LuSi2NbO8 (I-4m2) | DFT (PBEsol) | elastic constant C13: 138.4 GPa | elastic constant C33: 473.6 GPa | elastic constant C44: 95.43 GPa | Poisson's ratio (Hill average): 0.299 | longitudinal speed of sound in a polycrystal: 7.759 km/s | transverse speed of sound in a polycrystal: 4.157 km/s
Ga2MgSe4 (P-42m) | DFT-LDA | elastic constant C13: 30.66 GPa | elastic constant C33: 54.01 GPa | elastic constant C44: 23.89 GPa | Poisson's ratio (Hill average): 0.299 | longitudinal speed of sound in a polycrystal: 3.914 km/s | transverse speed of sound in a polycrystal: 2.095 km/s